Computed values

rhombohedral AgSbTe₂, r2SCAN-optimized geometry by LAK (remark: without dispersion, so weakly bound layers or chains may lie too far apart; the lattice has imaginary phonons at 295 K in one or more functionals) → vF (Fermi-surface average) 5.49 ×10⁵ m/s
LuCuSn [P63mc], r2SCAN structure by HSE06 → vF (Fermi-surface average) 7.43 ×10⁵ m/s
YRh4B4 [P42/nmc], r2SCAN structure by LAK → vF (Fermi-surface average) 3.93 ×10⁵ m/s
fluorite-type ScH2 [Fm-3m], r2SCAN structure by PBEsol → vF (Fermi-surface average) 5.70 ×10⁵ m/s
HfP₂ [Pnma, no. 62], relaxed using the r2SCAN functional, b the shortest axis and c the longest by HSE06 → vF (Fermi-surface average) 5.56 ×10⁵ m/s
Hf₂Ni₃Si₄ [Cmce, no. 64], r2SCAN cell and atomic positions, with b > c > a by LAK → vF (Fermi-surface average) 4.26 ×10⁵ m/s
Ta₂OsB₂ [P4/mnc, no. 128], r2SCAN-optimized geometry by r²SCAN with spin–orbit coupling → vF (Fermi-surface average) 3.29 ×10⁵ m/s
Lu2ReC2 [Pnma], r2SCAN structure, axes b < a < c by r²SCAN with spin–orbit coupling → vF (Fermi-surface average) 3.76 ×10⁵ m/s
BaNi2P2 [I4/mmm], r2SCAN structure by HSE06 → vF (Fermi-surface average) 6.61 ×10⁵ m/s
YCuSi [P6₃/mmc, no. 194], r2SCAN-optimized geometry by LAK → vF (Fermi-surface average) 4.55 ×10⁵ m/s
Nb₂CAs MAX phase [P6₃/mmc, no. 194], r2SCAN-optimized geometry by HSE06 → vF (Fermi-surface average) 7.76 ×10⁵ m/s
Sr3Al2Ge2 [Immm], r2SCAN structure, axes a < b < c by LAK → vF (Fermi-surface average) 4.82 ×10⁵ m/s
Pd₅B₂ [C2/c, no. 15], structure optimized with r2SCAN, axes chosen so that a > c > b by PBEsol → vF (Fermi-surface average) 5.11 ×10⁵ m/s
BaPtAs [P2₁3, no. 198], r2SCAN-optimized geometry by r²SCAN (remark: without dispersion, so weakly bound layers or chains may lie too far apart) → vF (Fermi-surface average) 3.11 ×10⁵ m/s
Lu2Cu2In [P4/mbm], r2SCAN structure by LAK → vF (Fermi-surface average) 5.35 ×10⁵ m/s
YHg₃ [P6₃/mmc, no. 194], r2SCAN-optimized geometry by HSE06 → vF (Fermi-surface average) 8.56 ×10⁵ m/s